Task: estimate the EAM (force field) result for Ta$_{3}$Pd (Pm$\bar{3}$n).
Answer: bulk modulus B 178 GPa

Q: What does DFT (r2SCAN) give for Mg2Ge2PSbAs2 (C2)?
A: The bulk modulus B is 58 GPa.

Task: estimate the DFT-PBEsol result for MgY$_{2}$CrB (P4/mmm).
Answer: bulk modulus B 70 GPa

Q: What does DFT-PBEsol give for MgYNi$_{2}$Ga$_{2}$ (P$\bar{3}$m1)?
A: The bulk modulus B is 101 GPa.

Q: What does DFT (r2SCAN) give for Cr$_{4}$AuGaC$_{2}$ (P$\bar{6}$m2)?
A: The bulk modulus B is 208 GPa.

Q: What does HISS+SOC give for In6AlGaPtO8 (F-43m)?
A: The bulk modulus B is 160 GPa.

Task: estimate the BEEF-vdW result for Al$_{2}$SnTe (I$\bar{4}$2d).
Answer: bulk modulus B 39 GPa

Q: What does PET-MAD-S 1.6+D3(BJ) (machine-learned potential) give for Zn$_{4}$SnPbGe$_{2}$As$_{8}$ (C2)?
A: The bulk modulus B is 63 GPa.

Task: estimate the DFT-PBEsol result for RuPd$_{5}$GeSi$_{2}$ (Amm2).
Answer: bulk modulus B 195 GPa

Task: estimate the DFT-PBEsol result for Fe$_{5}$Co$_{3}$B$_{8}$ (Pmm2).
Answer: bulk modulus B 311 GPa

Q: What does PET-OMat-S (machine-learned potential) give for YScTe (P4/nmm)?
A: The bulk modulus B is 69 GPa.

Task: estimate the DFT-PBEsol result for GaAl4N5 (Immm).
Answer: bulk modulus B 257 GPa

Task: estimate the MACE-MPA-0 (machine-learned potential) result for PtNi$_{3}$ (R$\bar{3}$m).
Answer: bulk modulus B 213 GPa

Task: estimate the DFT (r2SCAN) result for Ag$_{3}$Pd$_{2}$Sn (C2).
Answer: bulk modulus B 121 GPa

Q: What does PET-OMAD-S (machine-learned potential) give for MgCd$_{3}$S$_{3}$Se (Cm)?
A: The bulk modulus B is 57 GPa.

Q: What does DFT-PBEsol give for AgIn$_{4}$AlTe$_{8}$ (P$\bar{4}$2m)?
A: The bulk modulus B is 27 GPa.

Q: What does DFT (r2SCAN) give for Ti3Fe5RuSi3 (Imm2)?
A: The bulk modulus B is 252 GPa.

Q: What does DFT-PBEsol give for Be$_{2}$Zn$_{2}$TeSe$_{3}$ (Pm)?
A: The bulk modulus B is 66 GPa.

Q: What does PET-MAD-S 1.6 (machine-learned potential) give for Ba$_{6}$PtAs$_{2}$ (C2/m)?
A: The bulk modulus B is 18 GPa.

Task: estimate the PET-MAD-S 1.6 (machine-learned potential) result for BaAu3Ge (P4/nmm).
Answer: bulk modulus B 67 GPa

Task: estimate the DFT-PBEsol result for CaCoNiSi2 (I-4m2).
Answer: bulk modulus B 119 GPa

Q: What does DFT-PBEsol give for Mg$_{2}$HfTi$_{3}$O$_{10}$ (Cm)?
A: The bulk modulus B is 166 GPa.

Q: What does PET-MAD-S 1.6 (machine-learned potential) give for AuAlS$_{2}$ (P2/c)?
A: The bulk modulus B is 87 GPa.

Task: estimate the DFT-PBEsol result for CrPdAgAu (Pmmm).
Answer: bulk modulus B 155 GPa

Q: What does PET-OMat-S (machine-learned potential) give for Au$_{6}$In$_{2}$BiSb$_{3}$ (Pm)?
A: The bulk modulus B is 74 GPa.

Task: estimate the MACE-MPA-0 (machine-learned potential) result for AgCo$_{4}$MnTe$_{2}$Se$_{6}$ (R3m).
Answer: bulk modulus B 80 GPa

Task: estimate the MACE-MPA-0 (machine-learned potential) result for In$_{4}$GaAs$_{4}$Sb (I$\bar{4}$m2).
Answer: bulk modulus B 50 GPa

Task: estimate the DFT-PBEsol result for Ta$_{3}$MoW$_{2}$Al$_{2}$ (I4mm).
Answer: bulk modulus B 212 GPa

Q: What does SevenNet-0 (machine-learned potential) give for La$_{2}$YLuO$_{6}$ (P2$_{1}$/c)?
A: The bulk modulus B is 135 GPa.

Task: estimate the DFT-PBEsol result for Sr$_{2}$FeRuO$_{6}$ (Fm$\bar{3}$m) (remark: doubtful).
Answer: bulk modulus B 154 GPa

Q: What does DFT-PBEsol give for Sc$_{4}$CSn$_{2}$ (I4/mmm)?
A: The bulk modulus B is 85 GPa.

Q: What does SevenNet-l3i5 (machine-learned potential) give for SrMgNiGa (R3m)?
A: The bulk modulus B is 47 GPa.